DFT results

La,Y-codoped polar orthorhombic (Pca2_1) ZrO<sub>2</sub> with La on 3.12% and Y on 3.12% of the cation sites and compensating vacancies on 1.56% of the O sites, stress-free, one Zr<sub>30</sub>LaYO<sub>63</sub> SQS, homogeneous ferroelectric reversal, oxygen shifting across the cation planes via the Pbcm phase; r2SCAN+rVV10 (remark: not checked against measurements); switching barrier 123.8 meV per formula unit; energy of the reversed state relative to the start, with the dopants left in place -3.1 meV per formula unit; spontaneous polarization (half the charge switched along c) 65.3 μC/cm²
one Sb atom on free-standing monolayer 1H-MoTe2 with two Te vacancies, one in each face and as close as they can be; rev-vdW-DF2 on r2SCAN+rVV10 geometries (remark: not checked against measurements; leaving the opening costs more); barrier to pass through the sheet from where it lands 0.41 eV